Simulation summary

[EAM (force field)] Au₃Ag₂ (No. 12), biaxial ε∥ = +2.4%, (001) plane: energy relative to the unstrained cell = 6.075 meV/atom, mean in-plane stress, positive in tension = 2.196 GPa
[DFT (PBEsol)] InGa3SbAs3 (Pm): volume = 25.4 Å³ per atom
[DFT (LDA)] In₂AlBAs₄ (No. 38), at 4 gigapascals: volume = 21.2 Å³ per atom
[PET-MAD-S 1.6 (machine-learned potential)] V2Al (Cmcm): bulk modulus = 139 GPa